Simulation summary

formula & space group & observed & functional & result \\
\hline
Ba$_{4}$Bi$_{2}$I & I-42d & - & DFT-r2SCAN & site magnetic moment (max.) 0.08 μ_B; μ$_{0M}$ 0.04 T; abs((N_↑ − N_↓)/(N_↑ + N_↓)) at E$_{F}$ 86 %; E(lowest non-FM order) − E(FM) 9 meV per magnetic atom \\
Ag(OH)F & Cc & - & DFT-r2SCAN & magnetic moment 0.00 μ_B/atom \\
MnTi4N5 & R-3m & - & DFT-r2SCAN & site magnetic moment (max.) 3.88 μ_B; μ$_{0M}$ 0.00 T; abs((N_↑ − N_↓)/(N_↑ + N_↓)) at E$_{F}$ 0.0 %; E(lowest non-FM order) − E(FM) -34 meV per magnetic atom \\
Na2Si(BO3)2 & R-3 & - & r2SCAN+rVV10 & D$_{calc}$ 3.19 g/cm^3; cohesive energy E$_{c}$ 5.93 eV/atom \\
Cs$_{2}$AgCl$_{4}$ & I4/mmm & - & HSEsol & average volume per atom 31.8 Å³ per atom \\
BaTiO$_{3}$ & C2 & BaTiO3 (tetragonal, P4mm): smallest direct gap 3.13 eV (single crystal, 298 K, from k^2 extrapolation, optical absorption edge) & G0W0 from r2SCAN & minimum direct G0W0 band gap (r2SCAN starting point) 3.92 eV; minimum direct gap minus fundamental gap from G0W0 on top of r2SCAN 0.00 eV \\
La2SnSe4 & I-42d & - & DFT-HSE06 & calculated direct gap E$_{g}$^dir 2.42 eV \\
LiCrO$_{2}$ & Fd-3m & - & DFT-HSE06 & magnetic moment 0.00 μ_B/atom \\